Ag4(SO4)Te (P2_13, #198) was studied in r2SCAN, where its static dielectric constant equals 11.5.

Within r2SCAN, the C 1s photoelectron line of Sn4(C2O4)(PO4)2 (P2_1/c, #14) (reference: graphite, in space group 194) is found to have a binding energy from the valence band top of 287.20 eV, a binding energy shift of 2.80 eV, an initial state part of the shift of 1.87 eV and a screening part of the shift of 0.93 eV.

Within r2SCAN, La2SiO5 (lanthanum oxyorthosilicate) (C2/c, #15) (at 600 K) is found to have a frequency below which heat is carried (50%) of 52 cm-1 and a frequency below which heat is carried (90%) of 383 cm-1.

LuCrO3 (Pnma) (at 300 K) was studied in r2SCAN+U, where its lattice thermal conductivity equals 8.1 W/(m K), its isotopically pure lattice thermal conductivity equals 8.1 W/(m K), its lattice thermal conductivity in 100 nm grains equals 4.6 W/(m K), its lattice thermal diffusivity equals 2.7 mm²/s, its isochoric heat capacity equals 2.95 MJ/(m³ K) and its heat capacity weighted anharmonic linewidth percent of frequency equals 1.5.